Calculated properties

amorphous SiO₂ with 4.1×10¹⁴ OH/cm², reaction O-H* + (O)2AlMe* → (O)3Al* + CH4 (later ligand exchange; following O-H* + AlMe3 → O-AlMe2* + CH4 and then O-H* + O-AlMe2* → (O)2AlMe* + CH4; the grafted Al is bonded to two O and one OH of the surface), 1.45 nm² surface cell; transition-state theory on r2SCAN+rVV10 (remark: this method missed its lab check on barriers; one patch of a glass that a learned potential made); log10 of the rate constant in s⁻¹ at 100 °C 0.5; log10 of the rate constant in s⁻¹ at 200 °C 3.0; log10 of the rate constant in s⁻¹ at 300 °C 4.6; log10 of the rate constant in s⁻¹ at 400 °C 5.8
amorphous InGaZnO4 of low density (5.24 g/cm³), O atom (bonded to 3 In; 3.44 Å from the defect) at interstitial H (charge -1; as a hydroxyl; nearest metals Ga at 2.5 Å, In at 2.6 Å, In at 2.8 Å, In at 2.8 Å and In at 3.1 Å); HSE06 on r2SCAN geometries (remark: such values missed their lab check; a learned potential made the glass; metals trap two of the electrons, and in HSE06 such forms are almost never as stable as charge +1); ¹⁷O quadrupolar coupling constant C_Q 5.63 MHz